First-principles data

gamma′-Fe4C (Pm-3m) (+1.6% uniaxial strain along [110]) was studied in AM05, where its N(E) within ~0.2 eV of E<sub>F</sub> equals 1.022 states/eV per atom, its degree of spin polarisation around E<sub>F</sub> equals -74.06 % and its highest spin magnetic moment among all atomic sites equals 3.036 μ_B.
Within LDA, GeSb<sub>2</sub>Se<sub>4</sub> (I-4m2, tetragonal) is found to have a ΔH<sub>f</sub> of -0.12 eV/atom.
Within PBEsol, Ge5Si3 (P3m1) is found to have a ΔH<sub>f</sub> of 0.02 eV/atom.
Within MACE-MPA-0 (machine-learned potential), ScGe<sub>2</sub>NbO<sub>8</sub> (I-4, tetragonal) is found to have a lowest optical phonon frequency at Γ (imaginary shown as negative) of 139.9 cm-1.
ordered MnS<sub>0.5</sub>Se<sub>0.5</sub> (R-3m, rhombohedral) (+4.5% biaxial strain parallel to (0001)) was studied in r2SCAN, where its cell volume per atom equals 19.5 Å^3/atom.
Within PBE, CdZn2Sb2 (P-3m1) is found to have a N(E) within ~0.2 eV of E<sub>F</sub> of 0.272 states/eV per atom, a directionally averaged bare plasma frequency of 4.453 eV, a Drude plasma frequency for light polarized in the basal plane of 4.670 eV, an intraband plasma frequency ω<sub>p</sub> (E ∥ c) of 3.984 eV, a ρ<sub>0λ</sub> averaged over transport directions of 21.77 10⁻¹⁶ Ω m² and a product of resistivity and electron mean free path in the ab plane of 19.84 10⁻¹⁶ Ω m².
hexagonal WC (P-6m2, hexagonal) was studied in PBE, where its bulk modulus K equals 393 GPa. When WC (P-6m2) is measured, the bulk modulus is 384 GPa (WC-type (Bh), given as compressive modulus).
Li2NbBiO6 (R-3) (-1.5% uniaxial strain along [0001]) was studied in PBEsol, where its lattice constant a equals 5.237 Å, its lattice parameter c equals 14.10 Å, its density ρ equals 6.125 g/cm³, its mean nearest-neighbor separation equals 1.969 Å, its shortest Li–neighbor distance in the first coordination shell equals 1.951 Å and its longest Li bond length in the first coordination shell equals 1.951 Å.